Computed values

| Crystal | Method | Calculated bandgap of PtSSe [eV] | Calculated bandgap of BiOCl [eV] |
|---|---|---|---|
| BiOCl on PtSSe | HSE06 with r2SCAN's spin-orbit shift | 2.11 | 3.51 |